When La₂RuAl₃ in R-3m (element: Al) is calculated with DFT-PBE, the main component V_zz of the aluminum EFG tensor is -1.40 10²¹ V/m², the aluminum quadrupole asymmetry parameter is 0.94, the ²⁷Al QCC is 4.95 MHz and the highest nuclear quadrupole resonance frequency of ²⁷Al is 1.32 MHz. We ran r2SCAN+rVV10 on cubic Laves phase LuAl₂ (element: Al) and found that its main component V_zz of the aluminum EFG tensor is 0.86 10²¹ V/m², its aluminum quadrupole asymmetry parameter is 0.00, its ²⁷Al QCC is 3.04 MHz and its highest nuclear quadrupole resonance frequency of ²⁷Al is 0.91 MHz.